DFT results

Cr<sub>2</sub>NiAg<sub>2</sub>S<sub>6</sub> (C2/m, #12) by r²SCAN shifted to the HSE06 gap -> calculated absorption onset energy minus bandgap 0.22 eV, E<sub>onset</sub> (direct absorption, α = 10/μm) 1.53 eV, direct optical absorption coefficient α at λ = 589 nm 18 per μm, theoretical maximum power conversion efficiency of a 0.5 μm thick solar cell from direct absorption 26.6 %
Mg2ZrRh3 (P4/mmm) by r2SCAN meta-GGA -> small-sphere absorption in water over the 400–700 nm range 19 μm²/μm³, small-sphere absorption in water over the 700–1350 nm range 5.7 μm²/μm³